{"compound": "LuN", "space_group": "Fm-3m", "system": "at 300 K", "method": "DFT-r2SCAN", "percentage ratio of third-order to harmonic forces under classical thermal sampling": 11, "percent of heat-carrying phonon scattering due to four-phonon processes": 12, "Wigner coherence term as a percentage of total κL": 1}
{"compound": "orthorhombic Ba2ZnSe3 (barium zinc selenide)", "space_group": "Pnma", "method": "r2SCAN+rVV10", "closest Zn–Se contact distance [Å]": 2.45, "closest Ba–Se contact distance [Å]": 3.20}
{"compound": "monoclinic AsTeSe", "space_group": "C2/m", "system": "electrons", "method": "HSE06+SOC", "maximum S²σ/τ at room temperature for abs(S) ≥ 100 μV/K [×10¹⁰ W/(m K² s)]": 15}
{"compound": "orthorhombic Ca2ZnWN4 (calcium zinc tungsten nitride)", "space_group": "Pmn2_1", "method": "DFT-r2SCAN", "frequency of the strongest Raman-active phonon [cm-1]": 907, "percentage of the total Raman spectral area in the strongest line": 24, "scattering efficiency of the strongest Raman line [×10⁻⁹ per cm per sr]": 270, "total Raman scattering efficiency [×10⁻⁹ per cm per sr]": 1100, "mean ε∞": 5.24}
{"compound": "PbAl2O4", "space_group": "Ama2", "system": "at 600 K", "method": "DFT-r2SCAN", "κL [W/m-K]": 1.5, "phonon thermal conductivity of the isotopically pure crystal [W/m-K]": 1.5, "lattice thermal conductivity at a grain size of 100 nm [W/m-K]": 1.4, "lattice contribution to the thermal diffusivity [mm²/s]": 0.56, "constant-volume heat capacity [MJ/(m³ K)]": 2.62, "mode-heat-capacity-weighted average anharmonic linewidth as a percentage of frequency": 6.1}
{"compound": "MoCr2Si6", "space_group": "C222", "system": "holes", "method": "r2SCAN+SOC", "remark": "The undoped crystal's own electrons and holes change the coefficient by 10 μV/K or more up to 10¹⁹ per cm³ at 600 K and up to 10²⁰ at 900 K, and the second set's often at heavier doping and lower temperature too. Those values hang on the gap, and on giving electrons and holes the same relaxation time. HSE06 gives these bands a gap of 1.10 eV", "maximum S²σ/τ at room temperature for abs(S) ≥ 100 μV/K [×10¹⁰ W/(m K² s)]": 10}
{"compound": "monoclinic NaCuO2 (sodium copper oxide)", "space_group": "C2/m", "system": "for T = 300 K", "method": "DFT-r2SCAN", "percentage ratio of third-order to harmonic forces under classical thermal sampling": 17, "percent of heat-carrying phonon scattering due to four-phonon processes": 15, "Wigner coherence term as a percentage of total κL": 1}
{"compound": "Y2CdS4 thiospinel", "method": "r2SCAN+rVV10", "closest Cd–S contact distance [Å]": 2.55, "closest Y–S contact distance [Å]": 2.73}